DFT results

vdW-DF2 predicts that the (110) surface of Co2CuAl2 in I4/mmm (6.0 Å film) has a magnetic moment per atom of 0.45 μB per atom.

N12-SX predicts that the (001) IrSbTe surface in P213 (t_film = 6.4 Å) has an IP of 4.81 eV.

PBEsol+SOC predicts that Mn substituting for Al in GaAlNP in Pmn21 (25% Mn) has a net spin magnetisation per cell of 3.966 Bohr magnetons, a maximum atom-resolved spin moment of 3.347 Bohr magnetons and a largest single-atom μ_orb (magnitude) of 0.001 Bohr magnetons.

DFT-r2SCAN gives a neutral Co vacancy (16-fold site) in HfCo5 in F-43m (simulation box of 24 atoms) an electronic DOS in a window of about ±0.4 eV centered on the Fermi energy of 0.938 states/eV per atom, a near-EF spin polarization of -61.02 %, a net spin magnetisation per cell of 28.27 Bohr magnetons and a maximum atom-resolved spin moment of 1.859 Bohr magnetons.